Calculated properties

rev-vdW-DF2 run on pristine TiN(100), ordered monolayer of the alcohol C18H38O (R-OH → RO* + ½ H2, R = octadecyl), 2-molecule cell, 4.48 molecules/nm² (remark: this kind of calculation missed its lab check) finished: ML thickness (top atom of uncoated substrate to top atom of film, leaving out H) = 20.0 Å
rev-vdW-DF2 run on Si(111), with one OH on each top Si atom, ordered monolayer of the silanetriol C4H12O3Si (O-H* + R-Si(OH)3 → O-Si(OH)2R* + H2O, R = butyl), 2-molecule cell, 3.13 molecules/nm² (remark: this kind of calculation missed its lab check; the silanes aren't cross-linked) finished: ML thickness (top atom of uncoated substrate to top atom of film, leaving out H) = 6.2 Å
rev-vdW-DF2 run on bare β-Ga2O3(010), ordered monolayer of the sulfonic acid C12H26O3S (R-SO3H → RSO3* + H*, R = dodecyl, H* on a surface anion), 2-molecule cell, 2.91 molecules/nm² (remark: this kind of calculation missed its lab check) finished: ML thickness (top atom of uncoated substrate to top atom of film, leaving out H) = 11.0 Å
rev-vdW-DF2 run on bare NiAl(110), ordered monolayer of the alcohol C12H26O (R-OH → RO* + ½ H2, R = dodecyl), 3.46 molecules per nm², 2 per cell (remark: this kind of calculation missed its lab check) finished: ML thickness (top atom of uncoated substrate to top atom of film, leaving out H) = 11.4 Å
rev-vdW-DF2 run on clean Cu(100), ordered monolayer of the sulfonic acid C10H5F17O3S (R-SO3H → RSO3* + ½ H2, R = 1H,1H,2H,2H-perfluorodecyl), 1-molecule cell, 2.63 molecules/nm² (remark: this kind of calculation missed its lab check) finished: ML thickness (top atom of uncoated substrate to top atom of film, leaving out H) = 12.3 Å